When the W<sub>Ti</sub> defect in Cu3Au-type Pt<sub>3</sub>Ti (sublattice concentration 1/8) is calculated with PET-OMat-S (machine-learned potential), the substitutional energy is 3.10 eV. We ran PET-OMat-S (machine-learned potential) on the Sr<sub>Mo</sub> defect in Cr3Si-type Mo<sub>3</sub>Si (sublattice concentration 1/24) and found that its substitutional energy is 5.34 eV. We ran WC on the P<sub>Se</sub> defect (next to 2 Pb and 4 Sn) in SnPbSe<sub>2</sub> (P-1) (sublattice concentration 1/12) (remark: doubtful: it includes the strain energy of another functional's geometry) and found that its substitutional energy is 1.29 eV. When the In<sub>Fe</sub> defect in FeRb<sub>2</sub>Se<sub>2</sub>O<sub>6</sub> (R-3m) (sublattice concentration 1/4) is calculated with BEEF-vdW (remark: doubtful: it includes the strain energy of another functional's geometry), the substitutional energy is 0.01 eV.